With DFT (PBEsol), we obtain for rhombohedral Ca<sub>2</sub>TiRh<sub>3</sub> (R-3m) a cell volume per atom of 18 Å³/atom. With RS-DDH, we obtain for monoclinic C<sub>18</sub>H<sub>19</sub>Cl<sub>2</sub>FeN<sub>6</sub>O<sub>3</sub>S<sub>2</sub> (Cc) a largest single-site spin moment (m<sub>max</sub>) of 4.009 μ_B. With MACE-MPA-0 (machine-learned potential), we obtain for orthorhombic Ru<sub>2</sub>PtAl<sub>3</sub> (Cmmm) a formation energy of -0.9 eV/atom. Calculations on rhombohedral Mg<sub>3</sub>Be<sub>4</sub>S<sub>3</sub>Te<sub>4</sub> (R3m) with PET-OMat-S (machine-learned potential) yield a formation energy of -0.7 eV/atom. Calculations on monoclinic C<sub>2</sub>H<sub>9</sub>N<sub>4</sub>Te<sub>4</sub>P (Cc) (at 2.5 gigapascals) with r2SCAN meta-GGA yield an electron effective mass of 1.40 m₀. With DFT (PBEsol), we obtain for rhombohedral CdGeO<sub>3</sub> (R-3c) a lowest q = 0 optical phonon frequency ν<sub>opt</sub> (minus sign if imaginary) of 57.70 1/cm. Calculations on rhombohedral Mg<sub>4</sub>Zn<sub>3</sub>O<sub>7</sub> (R-3m) ((0001) plane strained biaxially by -3%) with DFT-LDA yield an electron effective mass of 0.33 m₀. Calculations on tetragonal Sr<sub>6</sub>CTeCl<sub>6</sub> (P4/mmm) with PET-OMat-S (machine-learned potential) yield a lowest q = 0 optical phonon frequency ν<sub>opt</sub> (minus sign if imaginary) of -115.5 1/cm. Calculations on CoV (Pm-3m) with LAK yield a cell volume per atom of 13 Å³/atom. Calculations on HfZr2S2Te4 (Cm) (+2.4% biaxial strain in the (001) plane) with r2SCAN+D3(BJ) yield a cell volume per atom of 29 Å³/atom. With TM, we obtain for O1-NiO<sub>2</sub> (P-3m1) (+2.25% [11-20]/[1-100] shear strain) (remark: doubtful) an electron effective mass of 0.85 m₀. With WC, we obtain for ScMn2B6 (Immm) (spins ferromagnetic) a theoretical band gap of 0.0 eV.